formula	space group	theory	result
CdV2O6	Pbcn	r2SCAN meta-GGA	shear modulus 48 GPa; Young's modulus 128 GPa
orthorhombic CoNiSi	Pnma	r2SCAN meta-GGA	formation energy -0.42 eV/atom